First-principles data

PbTiO3(100) (Pm-3m) contacted by YB6(110) (Pm-3m) was studied in r2SCAN+rVV10 with HSE06 band edges (remark: this method failed a lab check: a barrier's change between two metals on one substrate), where its Schottky barrier Φ_n equals 0.173 eV and its Schottky barrier Φ_p equals 2.53 eV. Within r²SCAN, the AlSc/amorphous Al2O3 interface (remark: a learned potential made the glass) is found to have a work function of the separated electrode of 3.09 eV and a W_sep (unrelaxed) of 2.85 J m-2. Within DD-RSH-CAM, calcium scandate in Pnma is found to have a calculated energy gap of 6.7 eV. rock-salt magnesium selenide was studied in HSE06 with spin-orbit coupling where it matters, over all directions, where its effective mass of electrons equals 0.29 m_e. Within r2SCAN+rVV10, a LaRu2(110) (Fd-3m)/TiC(100) (Fm-3m) stack is found to have a work of separation of 3.23 J m-2, a minimum interfacial distance of 1.96 Å and a ΔΦ (film relative to the substrate) of -0.987 eV. Within r2SCAN+rVV10, a GaN(10-10) (P63mc)/BaS(100) (Fm-3m) stack is found to have a work of separation of 0.729 J m-2, a minimum interfacial distance of 2.42 Å and an interface dipole (ID) of 1.66 eV. P21/m Ir4Si5(001) on I4/mcm CsN3(112) was studied in r2SCAN+rVV10 with HSE06 band edges (remark: this method failed a lab check: a barrier's change between two metals on one substrate), where its Schottky barrier Φ_n equals 1.88 eV and its Schottky barrier Φ_p equals 3.52 eV. Fm-3m TiC(100) on P42/mnm GeO2(100) was studied in r2SCAN+rVV10, where its minimum interfacial distance equals 1.93 Å and its interface dipole (ID) equals -2.28 eV.